Computed values

formula, theory, remark, D(0 K) [eV]
fragmentation of gaseous GeFCl₂⁺ to GeFCl⁺ and a neutral Cl atom, ωB97M-V//ωB97X-D3(BJ), not checked against measurements, 3.58
the gas-phase dissociation OsMe3⁻ → OsMe2 + CH3⁻, ωB97M-V//ωB97X-D3(BJ), not checked against measurements, 3.26
removal of one neutral oxygen atom from gaseous GeOCl⁻ to leave GeCl⁻, ωB97M-V//ωB97X-D3(BJ), not checked against measurements, 6.24
removal of one neutral oxygen atom from gaseous WOBr₄⁻ to leave WBr₄⁻, ωB97M-V//ωB97X-D3(BJ), "not checked against measurements; unsure, as CCSD(T) disagrees", 7.19